At the r2SCAN molecular dynamics level, the recoil ejection of SiHCl from the surface of Si(100)(2×1) with H–Si–Si–H dimers after taking up 2.5 × 10¹⁴ HCl/cm² (T = 0 K, supercell area 1.18 nm², one trajectory following a 7.115 eV outward normal recoil of the whole SiHCl species, with its Si atom 3.12 Å deeper than the topmost atom and 2 Si–Si bonds to the surface) shows a magnetization integrated over the atomic spheres of the SiHCl at 191.17 fs of 0.00 μB.